Calculated properties

crystal & symmetry & case & theory & result \\
\hline
ordered In$_{0.5}$Ga$_{0.5}$S & P6$_{3}$mc & - & PBE+D3(BJ) & lattice parameter a 3.721 Å; lattice parameter c 15.88 Å; calculated density 4.338 g/cm^3; mean nearest-neighbor separation 2.441 Å; mean interlayer distance 7.937 Å \\
Sc$_{2}$TiSiO$_{7}$ & Cm & (010) facet, slab thickness = 8.8 Å & PBE & electron affinity (EA) 2.55 eV \\